Computed values

At the r²SCAN level, a Zn atom (bonded to 4 O; 3.53 Å from the defect) at interstitial H (charge -1; as a hydroxyl; nearest metals Ga at 2.4 Å, In at 2.5 Å, Zn at 2.6 Å, In at 2.6 Å and Ga at 3.5 Å) in a-InGaZnO4 cooled at a rate of 3 × 10¹² K/s (remark: not checked against measurements; a learned potential made the glass; metals trap two of the electrons, and in HSE06 such forms are almost never as stable as charge +1; includes a lasting rearrangement of the glass; without the cell's charged background, about 0.2 eV higher per unit of positive charge; with the core hole its sign may differ) shows an initial-state Zn 1s binding-energy shift (relative to its element's mean in the defect-free film) of 0.06 eV and an initial-state Zn 1s binding-energy shift (relative to the same atom without the defect) of 0.00 eV.